Calculated properties

Task: estimate the HSE06 hybrid DFT result for Cs3Rb3Bi2 (P3m1) (+0.8% biaxial strain in the (0001) plane).
Answer: calculated band gap 0.3 eV

Task: estimate the HSE06 hybrid DFT result for Ga$_2$BeSiN$_4$ (I$\bar{4}$2m).
Answer: elastic constant C33 346.5 GPa, elastic constant C44 193.1 GPa, Poisson's ratio (Hill average) 0.232, longitudinal speed of sound in a polycrystal 9.030 km/s, transverse speed of sound in a polycrystal 5.332 km/s and elastic Debye temperature 822.6 K

Q: What does HSE06 hybrid DFT give for intermetallic NiCu$_6$Zn (P4/mmm) (+1.5% isotropic strain within the (001) plane)?
A: The density of states within about 0.2 eV of the Fermi level is 0.224 states/eV per atom.

Task: estimate the DFT-LDA result for V4S2Te3Se3 (Pm).
Answer: magnetic moment 0.2 μB/atom

Q: What does BEEF-vdW give for intermetallic LaLu$_5$Ru$_4$Ni$_2$ (I4/mmm)?
A: The volume is 19 Å³/atom.

Task: estimate the OFR2 result for AgBaPO$_4$ (P$\bar{4}$2$_1$m).
Answer: median energy of the optical transitions 9.637 eV and energy relative to the I-4 order 57.11 meV/atom

Q: What does r2SCAN meta-GGA give for cesium titanium selenide (CsTiSe$_2$) (C2/c) (remark: doubtful)?
A: The electron effective mass is 1.82 m_e.

Task: estimate the DFT (PBEsol) result for intermetallic Rh$_5$Co (P2/m) (FM configuration).
Answer: volume 13 Å³/atom

Q: What does AM05 give for Cd3HgS4 (R3m) (+3% biaxial strain in the (11-20) plane)?
A: The energy relative to the unstrained cell is 13.34 meV/atom and the mean in-plane stress, positive in tension is 2.857 GPa.

Task: estimate the PET-OMAD-S (machine-learned potential) result for LaAuSbBi (Pmm2).
Answer: shear modulus (Hill average) 26.23 GPa, Young's modulus (Hill average) 69.56 GPa, Poisson's ratio (Hill average) 0.326, longitudinal speed of sound in a polycrystal 3.096 km/s, transverse speed of sound in a polycrystal 1.573 km/s and elastic Debye temperature 176.9 K

Task: estimate the SevenNet-l3i5 (machine-learned potential) result for intermetallic Fe$_2$IrRh$_3$Pt$_3$ (Cm) (+1% isotropic strain within the (010) plane) (remark: not the ground state).
Answer: energy relative to the unstrained cell 1.595 meV/atom and mean in-plane stress, positive in tension 1.814 GPa

Task: estimate the WC result for zirconium sulfide (Zr$_3$S) (P6$_3$22).
Answer: calculated band gap 0.0 eV

Q: What does rVV10 give for C$_2$N$_2$Te (Cmce)?
A: The volume is 22 Å³/atom.

Task: estimate the DFT (PBEsol) result for Y$_4$CSeS (Imma).
Answer: lattice constant a 7.562 Å, lattice constant b 10.91 Å, lattice constant c 7.827 Å, density 4.924 g/cm³ and mean distance to the nearest neighbour 2.559 Å

Task: estimate the r2SCAN meta-GGA result for PdTeSe (Pmn2$_1$).
Answer: lattice constant a 4.004 Å, lattice constant b 5.222 Å, lattice constant c 6.711 Å, density 7.407 g/cm³ and mean distance to the nearest neighbour 2.625 Å

Task: estimate the HSE06 hybrid DFT result for barium strontium magnesium germanide (Ba$_4$Sr$_3$MgGe$_4$) (Pm).
Answer: formation energy -0.6 eV/atom